Simulation summary

1. Cl diffusion along the Σ13 (431)[-111] symmetric tilt grain boundary in fcc Cu: r²SCAN (remark: this method missed its lab check) substitutional Cl energy relative to the most stable Cl site there 0.01 eV, E(Cl_Cu + V_Cu pair) − E(most stable Cl state there) 0.00 eV, E(Cl interstitial or interstitialcy) − E(most stable Cl state there) 0.12 eV
2. Cl diffusion along the coincidence interface of Cu(111) with Ta-terminated rock-salt TaN(111), 13:9 surface unit cells, twist angle 13.9°, in-plane strain in TaN of -2.3% and -2.3%: PBEsol (remark: the same calculation in r2SCAN missed its lab check; an idealized interface) substitutional Cl energy relative to the most stable Cl site there 0.36 eV, E(Cl_Cu + V_Cu pair) − E(most stable Cl state there) 0.00 eV